DFT-PBEsol predicts that orthorhombic BaAgO2 (space group Cmmm, no. 65) has a volume of 16.3 Å³ per atom.

SevenNet-0 (machine-learned potential) gives trigonal TlGa3Al2Sb6 (space group P3m1, no. 156) a volume of 31.5 Å³ per atom.

MS-B86bl gives rhombohedral Y2ZnTiO6 (space group R-3, no. 148) a volume of 12.0 Å³ per atom.

vdW-DF-cx gives orthorhombic WInO4 (space group Cmmm, no. 65) (+3% biaxial strain in the (001) plane) a volume of 12.7 Å³ per atom.